DFT results

Within r2SCAN molecular dynamics, the recoil ejection of F from the surface of hydroxylated α-Al2O3(0001), with 15.3 bridging OH per nm², then modified (added HF: 0.7 per nm²) (kick along the outward normal to the F atom, which has 2 F-Al bonds to the surface and lies 3.22 Å below the highest atom, 1.37 nm² cell at 0 K, one trajectory after a recoil of 9.583 eV) is found to have a force pulling the F back (at 46.32 fs) of 0.62 eV/Å and a force pulling the F back (at 53.54 fs) of 0.51 eV/Å.
The recoil ejection of F from the surface of AlN(0001) at an F coverage of 3/4 relative to the outermost Al atoms (kick along the outward normal to the F atom, which has 1 F-Al bond to the surface and is outermost, 1.00 nm² cell at 0 K, one trajectory after a recoil of 8.022 eV) was studied in r2SCAN molecular dynamics (remark: the fragment may still share charge with the slab where its flight was stopped), where its force pulling the F back (at 6.18 fs) equals 3.80 eV/Å, its force pulling the F back (at 13.32 fs) equals 3.01 eV/Å, its force pulling the F back (at 20.29 fs) equals 2.26 eV/Å, its force pulling the F back (at 30.09 fs) equals 1.46 eV/Å and its force pulling the F back (at 41.41 fs) equals 0.71 eV/Å.
Within r2SCAN molecular dynamics, the recoil ejection of F from the surface of initially bare cubic TaN(100), then modified (N replaced by 3 F: 5.2 per nm²) (kick along the outward normal to the F atom, which has 2 F-Ta bonds to the surface and is outermost, 0.77 nm² cell at 0 K, one trajectory after a recoil of 6.396 eV) (remark: the fragment may still share charge with the slab where its flight was stopped) is found to have a force pulling the F back (at 6.85 fs) of 2.60 eV/Å, a force pulling the F back (at 14.51 fs) of 2.37 eV/Å, a force pulling the F back (at 21.83 fs) of 1.85 eV/Å, a force pulling the F back (at 31.92 fs) of 1.16 eV/Å, a force pulling the F back (at 43.36 fs) of 0.57 eV/Å and a force pulling the F back (at 53.7 fs) of 0.38 eV/Å.
The recoil ejection of F from the surface of fluorinated bixbyite In2O3(111), 3.4 bridge-bonded F per nm² (kick along the outward normal to the F atom, which has 3 F-In bonds to the surface and lies 0.32 Å below the highest atom, 1.78 nm² cell at 0 K, one trajectory after a recoil of 6.236 eV) was studied in r2SCAN molecular dynamics, where its force pulling the F back (at 6.89 fs) equals 2.26 eV/Å, its force pulling the F back (at 14.51 fs) equals 2.70 eV/Å, its force pulling the F back (at 21.87 fs) equals 2.34 eV/Å, its force pulling the F back (at 32.48 fs) equals 1.55 eV/Å, its force pulling the F back (at 45.39 fs) equals 0.82 eV/Å and its force pulling the F back (at 57.8 fs) equals 0.47 eV/Å.